First-principles data

amorphous TiO2 film surface with an areal OH density of 4.1/nm², reaction O-H* + Hf(NMe2)4 → O-Hf(NMe2)3* + HNMe2 (Hf(NMe2)4 = tetrakis(dimethylamido)hafnium) at a full inhibitor layer of acetylacetone (enol) (bound by Hacac + OH* → C5H7O2* + H2O; 2.0 per nm²), less one molecule per cell,, 1.46 nm² cell by r²SCAN+rVV10 (remark: one patch of a glass that a learned potential made) => net Bader charge of the reacting Hf atom at the TS 2.45 e, net Bader charge of the reacting N atom at the TS -1.22 e
(100) surface of HfF4 with one extra HfF4 unit, ligand transfer F* + AlCl(CH3)2 → CH3* + AlFCl(CH3), which hands CH3 to the added Hf atom (originally bonded to 6 F), 1.52 nm² cell by r²SCAN+rVV10 => Bader charge of the reacting Hf at the TS 2.77 e, Bader charge of the reacting F at the TS -0.86 e, Bader charge of the reacting Al at the TS 2.48 e, Bader charge of the reacting C at the TS -0.66 e